{"formula": "TiSe", "sg": "P-6m2", "case": "(11-20) surface, 8.4 Å film", "xc": "PBEsol", "surface formation energy [J/m^2]": 1.50}
{"formula": "LiF", "sg": "#139", "case": "oxygen substitutional on fluorine (O_F), 12.5% O-doped, under -1.6% (001) epitaxial strain", "xc": "PBEsol", "remark": "doubtful: the cells may differ in a second way, such as a distortion that only some of them made, so their differences needn't come from the stated change", "mean distance between the dopant and its 6 nearest neighbours [Å]": 2.004}